Calculated properties

## HfZr₆CN₆ (space group Cm)
PBE results
D(E) averaged from about 0.4 eV below to about 0.4 eV above EF: 0.295 states/eV per atom

## Ta₄NbVN₆ (space group P6̄), 5 GPa
PBEsol results
D(E) averaged from about 0.4 eV below to about 0.4 eV above EF: 0.187 states/eV per atom

## HfNbV₂O₈ (space group P2/m)
LDA results
D(E) averaged from about 0.4 eV below to about 0.4 eV above EF: 0.558 states/eV per atom
spin polarization ratio near the Fermi energy: 81.42 %
largest on-site spin moment: 1.266 μ_B

## BaSr₂Pb₃O₉ (space group P4/mmm)
PBE results
remark: doubtful
D(E) averaged from about 0.4 eV below to about 0.4 eV above EF: 0.125 states/eV per atom

## Ti₂Pt₃Se₁₀ (space group P3̄m1)
r²SCAN+rVV10 results
D(E) averaged from about 0.4 eV below to about 0.4 eV above EF: 0.253 states/eV per atom

## Hf4Ti3N7 (space group C2/m), +2% uniaxial strain along [010]
LDA results
D(E) averaged from about 0.4 eV below to about 0.4 eV above EF: 0.388 states/eV per atom

## NbMo₃S₈ (space group P6̄m2), +0.75% strain applied along the [0001] axis
PBE+D3(BJ) results
D(E) averaged from about 0.4 eV below to about 0.4 eV above EF: 0.189 states/eV per atom

## TiV₂NbO₈ (space group Pm)
r2SCAN results
D(E) averaged from about 0.4 eV below to about 0.4 eV above EF: 0.228 states/eV per atom
spin polarization ratio near the Fermi energy: 69.08 %
largest on-site spin moment: 1.390 μ_B